| formula | case | functional | remark | ⁹¹Zr principal hyperfine coupling constant of smallest magnitude [MHz] | zirconium-91 principal hyperfine coupling (intermediate in magnitude) [MHz] | ⁹¹Zr principal hyperfine coupling constant of largest magnitude [MHz] |
|---|---|---|---|---|---|---|
| baddeleyite (ZrO$_2$) | pair made of a magnesium-on-zirconium substitution and a germanium-on-zirconium substitution (Mg$_\text{Zr}$–Ge$_\text{Zr}$), charge -1, spin 1/2, about C1 symmetry, nucleus: Zr with 7 O at 2.04 to 2.29 Å, 6.69 Å from the atom with the most spin | hybrid DFT (HSE06) | this charge is never the stable one; the isotropic part is numerically unsure by about 3 MHz; the isotropic part lacks core polarization | -0.84 | -0.85 | -1.52 |